amorphous InGaZnO4 of low density (5.24 g/cm³), O atom (bonded to 1 Ga and 2 Zn at 1.88 to 2.01 Å), defect-free, quenched sample 2; r²SCAN with semicore states (remark: such values missed their lab check; a learned potential made the glass); ¹⁷O quadrupolar coupling constant C_Q: 3.17 MHz